At the HSE06 on r²SCAN geometries level, a Zn atom (bonded to 4 O and 1 H; to 5 O without the defect; 1.93 Å from the defect) at an O vacancy holding two H (charge 0; as two H on metals; the missing O was bonded to 2 In and 2 Zn; nearest metals In at 2.1 Å, Zn at 2.2 Å, Zn at 2.4 Å, In at 2.8 Å and Zn at 3.0 Å) in amorphous In-Zn oxide (In:Zn = 1:2) (remark: such values missed their lab check; a learned potential made the glass; includes a lasting rearrangement of the glass) shows a ⁶⁷Zn C_Q of 10.0 MHz.

At the r²SCAN level, a Zn atom (bonded to 3 O; to 4 O without the defect; 2.66 Å from the defect) at an O vacancy holding one H (charge +1; as H on metal; the missing O was bonded to 4 Zn; nearest metals Zn at 1.7 Å, Zn at 2.0 Å, Zn at 2.2 Å, Zn at 2.7 Å and Zn at 3.2 Å) in gallium zinc oxide (amorphous, 1 Ga per 2 Zn) (remark: such values missed their lab check; a learned potential made the glass) shows a ⁶⁷Zn C_Q of 41.6 MHz and an EFG asymmetry parameter η of 0.81.

At the r²SCAN level, a Zn atom (bonded to 4 O at 1.90 to 2.06 Å) in gallium zinc oxide (amorphous, 1 Ga per 5 Zn) (quenched structure 7, no defects) (remark: such values missed their lab check; a learned potential made the glass) shows a ⁶⁷Zn C_Q of -12.2 MHz and an EFG asymmetry parameter η of 0.70.

At the HSE06 on r²SCAN geometries level, a Zn atom (bonded to 5 O; to 4 O without the defect; 2.56 Å from the defect) at interstitial H (charge -1; as a hydroxyl; nearest metals Zn at 2.3 Å, Zn at 2.4 Å, Zn at 2.5 Å, Zn at 2.6 Å and In at 2.8 Å) in amorphous In-Ga-Zn-O (In:Ga:Zn = 2:1:3) (remark: such values missed their lab check; a learned potential made the glass; metals trap two of the electrons, and in HSE06 such forms are almost never as stable as charge +1; includes a lasting rearrangement of the glass) shows a ⁶⁷Zn C_Q of -26.3 MHz.

According to LAK on r²SCAN geometries, a Zn atom (bonded to 4 O; 3.37 Å from the defect) at an O vacancy holding one H (charge -1; as H on metal; the missing O was bonded to 2 In and 2 Zn; nearest metals Zn at 2.1 Å, In at 2.2 Å, In at 2.3 Å, Zn at 2.8 Å and Zn at 3.0 Å) in indium zinc oxide (amorphous, 1 In per 3 Zn) (remark: such values missed their lab check; a learned potential made the glass; it may ionize in a larger cell; metals trap two of the electrons, and in HSE06 such forms are almost never as stable as charge +1) has a ⁶⁷Zn C_Q of 22.1 MHz.